Simulation summary

| crystal | symmetry | system | functional | remark | result |
|---|---|---|---|---|---|
| Hf3In2N2 | P-3m1 | - | DFT (r2SCAN) | - | total magnetic moment per atom 0.00 μB per atom |
| BeNiCoGe | F-43m, no. 216 | H<sub>i</sub> defect | DFT (r2SCAN) | - | binding energy (BE) of one additional H atom -1.37 eV; excess volume of the cell with one added H atom over the pristine cell 3.7 Å3; change in total magnetization of the cell upon insertion of one H atom 0.45 Bohr magnetons |
| NiAlO(AsO4) | C2/c | - | r2SCAN+U | - | V/N 10.8 Å³ per atom |
| RhNi<sub>2</sub>V<sub>5</sub> | P-4m2, no. 115 | - | DFT (r2SCAN) | - | K<sub>0</sub> 222 GPa |
| LuLaSi<sub>2</sub>B<sub>2</sub>O<sub>10</sub> | Pc, no. 7 | - | hybrid DFT (HSE06) | - | theoretical band-gap energy 7.24 eV |
| Ba<sub>9</sub>Na<sub>14</sub>K<sub>4</sub>O<sub>18</sub>(100) surface | P4mm, no. 99 | - | r2SCAN+rVV10 | a learned potential puts a cut that couldn't be used 0.38 J/m² lower | electron affinity at the semilocal level 0.70 eV; semilocal ionization energy 2.84 eV |
| Be<sub>2</sub>Y<sub>2</sub>SiO<sub>7</sub> | P2<sub>1</sub>, no. 4 | - | hybrid DFT (HSE06) | - | theoretical smallest direct band-gap energy E<sub>g</sub>,dir 6.51 eV |
| Bi<sub>31</sub>CmO<sub>16</sub>Se<sub>32</sub> | P4mm, no. 99 | - | r2SCAN+rVV10 | - | largest atomic magnetic moment 6.68 Bohr magnetons; magnetization 0.04 T; energy change from FM to the most stable non-FM ordering 1 meV per magnetic atom |